Simulation summary

When MnGe2Cl6 (#12) is calculated with r2SCAN+U+rVV10, the quadrupole coupling size (Ge) is 17.3 MHz and the highest NQR line (Ge) is 2.68 MHz.
When CuAl (#198) is calculated with r²SCAN, the quadrupole coupling size (Al) is 4.11 MHz and the highest NQR line (Al) is 1.23 MHz.
When MnRu4Al3 (#123) is calculated with r²SCAN, the quadrupole coupling size (Ru) is 18.0 MHz and the highest NQR line (Ru) is 4.95 MHz.
When BaNiPdSn2 (#119) is calculated with r²SCAN, the quadrupole coupling size (Pd) is 53.7 MHz, the highest NQR line (Pd) is 16.1 MHz, the field gradient Vzz (Sn) is 13.2 ×10²¹ V/m² and the field gradient's asymmetry (Sn) is 0.20.
We ran r²SCAN on scheelite-type NaLaMo2O8 (#82) and found that its quadrupole coupling size (La) is 37.4 MHz and its highest NQR line (La) is 8.01 MHz.
When Sr7CaCo2Fe6O24 (#38) is calculated with r2SCAN+U, the quadrupole coupling size (Co) is 195 MHz and the highest NQR line (Co) is 41.7 MHz.
We ran r²SCAN on ZnInPS (#160) and found that its quadrupole coupling size (S) is 1.09 MHz and its highest NQR line (S) is 0.546 MHz.
When Sr(OH)At (#62) is calculated with r²SCAN, the quadrupole coupling size (O) is 8.10 MHz, the highest NQR line (O) is 2.43 MHz, the field gradient Vzz (H) is 4.47 ×10²¹ V/m², the field gradient's asymmetry (H) is 0.01, the quadrupole coupling size (H) is 0.309 MHz and the highest NQR line (H) is 0.232 MHz.